Calculated properties

[ωB97M(2)//PBE0-D3(BJ)] gas-phase reaction Si(NHiPr)(OMe)3 → SiH(OMe)3 + HN=CMe2 (remark: not checked against measurements): heat of reaction at 298 K (ΔH, negative if exothermic) = 154.2 kJ/mol
[DD-PBE0 on HSE06 geometries] rutile SnO2, F_O–V_Sn pair, charge -2, spin 1/2, about C1 symmetry, nucleus: Sn with 6 O at 1.97 to 2.10 Å, 5.05 Å from the atom with the most spin (remark: the isotropic part lacks core polarization): Fermi contact term of the ¹¹⁹Sn hyperfine interaction = 12.0 MHz, anisotropic ¹¹⁹Sn hyperfine coupling constant b (A∥ = a + 2b) = -0.87 MHz
[B2GP-PLYP-D3(BJ)//ωB97X-D3(BJ)] reaction GeF2(NH2)(g) + e⁻ → GeF(NH2)⁺(g) + F⁻(g) + e⁻ (remark: not checked against measurements): thermodynamic threshold energy at 0 K = 9.40 eV
[harmonic transition-state theory on RPBE//rev-vdW-DF2] the reaction Co(CH3C(CH2)CH3)Cl* → CoCl* + CH3C(CH2)CH3* on Al/Co-terminated CoAl(110) (remark: the saddle has no imaginary mode on a rigid slab; the program warned about an electronic state): log10 of the forward rate constant in s⁻¹ at 200 °C = 3.1, log10 of the forward rate constant in s⁻¹ at 300 °C = 4.6, log10 of the forward rate constant in s⁻¹ at 400 °C = 5.7
[r2SCAN+rVV10] amorphous HfO2 surface with an OH density of 6.7 nm⁻², reaction HfCl4 → HfCl3* + Cl* at a full inhibitor layer of butylphosphonic acid (bound by BuPO3H2 + OH* → PC4H10O3* + H2O; 3.3 per nm²), 1.19 nm² cell (remark: not checked against measurements; a lower path may exist; one patch of a glass that a learned potential made; the top may be a constrained point on the way into the layer): ΔETS (vs. separated reactants) = -0.32 eV, ΔETS, inhibited minus uninhibited surface, each at its best site = 1.95 eV
[r2SCAN+rVV10] amorphous Si3N4 with 4.3×10¹⁴ cm⁻² NH2 and 4.3×10¹⁴ cm⁻² NH, inhibitor layer of pyrrole (bound by pyrrole → C4H4N* + H*, opening a bond of the surface), 1.16 nm² cell (remark: this method missed its lab check on layers' densities and losses; one more molecule would fit; one patch of a glass that a learned potential made; sensitive to the site; the slab has a lower form; this layer may not form): reaction energy per molecule for raising the grafting density from 0.9 to 1.7 nm⁻² = -1.13 eV, reaction energy per molecule for raising the grafting density from 1.7 to 2.6 nm⁻² = -0.03 eV
[RPBE//rev-vdW-DF2] the reaction Ta(N(CH3)2)2(NH2)* → Ta(N(CH3)2)(NH2)* + N(CH3)2* on N-terminated ε-TaN(10-11) (remark: this method puts whole depositions too far uphill): reaction energy at infinite separation of the adsorbed species = -0.23 eV
[r²SCAN] 4H-SiC (P6_3mc, No. 186), N_C–F_i pair, 4H polytype, charge 0, on the C site with 4 Si at 1.89 Å, atom: Si with 1 F at 1.80 Å, 3 C at 1.89 to 1.92 Å and 1 N at 2.02 Å, 1.8 Å from the defect: QTAIM atomic charge of Si in the ground state = 2.79 e, Δq_Bader(Si) relative to the pristine bulk = 0.06 e
[r2SCAN+rVV10] hydroxylated α-quartz SiO2(0001) with 9.7 geminal silanols per nm², after adsorption of 5.6 HCl per nm², reaction HCl(g) → HCl(surface, split or whole), 1.44 nm² cell (remark: not checked against measurements): ΔEr averaged over coverage from 0 to this value = -0.34 eV, coverage-averaged reaction energy, 4.2 nm⁻² → this coverage = -0.26 eV
[rev-vdW-DF2] solid Ga2(C12H18N2O2)(Me)4 (C12H18N2O2 has SMILES CC([O-])=CC(C)=NCCN=C(C)C=C(C)[O-]), molecular crystal, space group P-1, 1 formula unit per primitive cell, hypothetical packing copied from the Al analogue (remark: this method missed its lab check on differences between like compounds; melting and decomposition are ignored; this method overstates metal-organics' vapor pressures, on average over tenfold; this functional's sublimation energies depend on the pseudopotentials): vapour pressure at 25 °C expressed as log₁₀(p/Pa) = -6.6, vapour pressure at 125 °C expressed as log₁₀(p/Pa) = -0.2, vapour pressure at 175 °C expressed as log₁₀(p/Pa) = 1.9, vapour pressure at 225 °C expressed as log₁₀(p/Pa) = 3.6, T_subl at p_sat = 1 Torr = 454 K
[DD-PBE0 + transition-state theory with r2SCAN prefactors] H_i defect in amorphous In-Ga-Zn oxide, cation ratio In:Ga:Zn = 1:3:2, 168-atom sample no. 2 (remark: a learned potential made the glass; the activation energy is too high, to judge by measurements): activation energy Ea for diffusion of the defect with charge +1 between 100 and 400 °C = 1.38 eV, log10 of the diffusion prefactor in cm²/s (charge +1, 100 to 400 °C) = -0.7
[HSE06 on r2SCAN geometries] amorphous InGaZnO4 of low density (5.53 g/cm³), Zn atom (bonded to 4 O; 3.88 Å from the defect) at interstitial H (charge -1; as H on metal; nearest metals Zn at 1.6 Å, Zn at 1.7 Å, In at 2.3 Å, Ga at 3.3 Å and Zn at 3.5 Å) (remark: such values missed their lab check; a learned potential made the glass; usually not the lowest form at this charge; the sign means little, as η is near 1): QCC C_Q for Zn-67 = 18.7 MHz
[BEEF-vdW on rescaled rev-vdW-DF2 geometries] Ru in place of one Si atom 3.1 Å below the Ni-terminated δ-Ni2Si(100) surface, axes b < a < c (remark: the same calculation in rev-vdW-DF2 missed its lab check on pure metals; the clean slab may be magnetic; a whole plane shifted sideways, so it may depend on the slab's size): ΔE_sub (Ru from Ru(s), Si to Si(s)) = 2.90 eV
[HSE] diamond cubic Si (Fd-3m, No. 227), In_Si–V_Si pair, charge -1, spin 1, about D3d symmetry, nucleus: Si with 4 Si at 2.35 to 2.36 Å, 3.91 Å from the atom with the most spin, mean of 12 alike (remark: rough, as it's sensitive to the k-mesh; the isotropic part lacks core polarization): ²⁹Si principal hyperfine coupling constant (smallest in magnitude) = -3.61 MHz, middle principal silicon-29 HFC value by magnitude = -3.71 MHz, largest-magnitude principal value of the ²⁹Si hyperfine tensor = -7.56 MHz
[ωB97M-V//ωB97X-D3(BJ)] gas-phase dissociative electron attachment e⁻ + GeH3(iBu) → GeH3⁻ + iBu (remark: not checked against measurements): thermodynamic threshold energy at 0 K = 1.56 eV
[ωB97M-V//ωB97X-D3(BJ)] gas-phase dissociation MoO2Et⁺ → Mo(O)Et⁺ (rearranged) + O (remark: not checked against measurements; unsure, as CCSD(T) disagrees; a ground state's spin is unsure): energy change on dissociation at 0 K = 5.41 eV